{"formula": "NpAsTe", "sg": "P4/nmm", "xc": "DFT (r2SCAN)", "cell volume per atom [Å3/atom]": 25.7}